DFT results

* a-SiO₂ slab with 4.1 surface OH per nm², reaction [C8H11O2Si]* + Ru(tmm)(CO)3 → [C8H11O2Si]Ru(tmm)(CO)2* + CO (Ru(tmm)(CO)3 = tricarbonyl(trimethylenemethane)ruthenium) at a full inhibitor layer of trimethoxy(phenyl)silane (bound by SiPh(OMe)3 + H* → SiC8H11O2* + CH4O; 2.1 per nm²), 1.45 nm² cell: rev-vdW-DF2//r2SCAN+rVV10 (remark: not checked against measurements; one patch of a glass that a learned potential made; the slab has a lower form) reaction energy with the products still adsorbed, referenced to the separated reactants 1.05 eV, ΔEr for non-interacting reactants going to non-interacting products 1.15 eV
* amorphous indium gallium zinc oxide with an atomic ratio of In:Ga:Zn = 1:1:2, Zn atom (neighbours O at 1.89, 2.04 and 2.09 Å; nearest metal Zn at 2.56 Å; 2.07 Å from the defect) at an O vacancy (charge +1; the missing O was bonded to 1 In, 1 Ga and 2 Zn; nearest metals Zn at 1.8 Å, Zn at 2.1 Å, In at 2.1 Å, Ga at 2.4 Å and Zn at 3.5 Å): r2SCAN (remark: not checked against measurements; a learned potential made the glass; it may ionize in a larger cell; the isotropic part lacks core polarization; this form is never the stable one in HSE06) ⁶⁷Zn Fermi contact coupling constant 194 MHz, ⁶⁷Zn hyperfine principal value (smallest in magnitude) 183 MHz, ⁶⁷Zn hyperfine tensor eigenvalue of second-largest magnitude 187 MHz, principal value of A(⁶⁷Zn) with the largest magnitude 212 MHz
* Si(001)-(2×1) with all other surface sites capped by H, reaction CH3* + H* → CH4(g) (recombinative desorption) at the two atoms of one dimer (Si-CH3 and Ge-H), 2.36 nm² cell: r2SCAN+rVV10 (remark: other bonds change too; the surface rearranged as it relaxed) ZPE correction to the barrier -0.08 eV, difference in zero-point energy between the separated products and the reactant state (products minus reactant) 0.00 eV
* clean (2 × 1) Si(001) surface, band of the symmetric Si-H stretch of SiH3 bonded to Ge (one mode per cell) at the reacting site after the step SiH4(g) → SiH3* + H* (at neighbouring atoms of two dimers in one row (bare Si and bare Ge)), 2.4 nm² cell: PBEsol (remark: the product may have lower forms) ω_harm 2139 cm⁻¹
* monoclinic hafnium dioxide, pair made of a H interstitial defect and substitutional Sr on the Hf site (Hᵢ–Sr_Hf), net spin 1 μB at charge +2 and 0 μB at charge +1, in a metastable form at charge +1: DD-r2SCAN (remark: the host also self-traps holes; from an extrapolated curve; such barriers missed their lab check, and real ones can be far lower) ΔEb for hole capture, q = +1 (classical, from potential energy curves along the configuration coordinate) 0.04 eV, Marcus hole-capture barrier, q = +1 0.04 eV
* one Pt atom on free-standing monolayer 1H-MoSe2 with two Se vacancies, one in each face and as close as they can be: r2SCAN+rVV10 (remark: this method missed its lab check; the top is a crossing of two electronic states) relative energy of the permeation transition state (reference: isolated atom) -4.15 eV, ΔETS for passing through the sheet (ref. bulk Pt) 1.96 eV, energy difference between the penetration transition state and an adatom on the pristine sheet, positive if the transition state is higher -1.16 eV
* gas-phase reaction Ru(cyclo[CHCHCHCHN])(EtCp) + Si(OH)(NH2)3 → Ru(OSi(NH2)3)(EtCp) + cyclo[CHCHCHCHNH], second reactant: a molecular model of a silanol on nitride; surface modeled: silicon nitride: ωB97X-D3(BJ) (remark: another of the model's groups binds in the highest saddle, which may lie too low) singlet TS entropy relative to isolated reactants (T = 298 K, p = 1 bar) -197.9 J/(mol K), vibrational zero-point component of Δ‡H on the singlet PES referenced to the separated reactants -5.7 kJ/mol
* gaseous Mg(OH), name: hydroxomagnesium: ωB97M-V without VV10//ωB97X-D3(BJ) dipole moment μ 1.49 D